## SnCl4 on clean Cu(111), coverage 1.14 per nm², reacted: split into SnCl2 (on Cu) and 2 × Cl (on Cu), 2 Sn-Cl bonds opened
vdW-DF2 results
d_min(Sn_ads-Cu_surf): 2.77 Å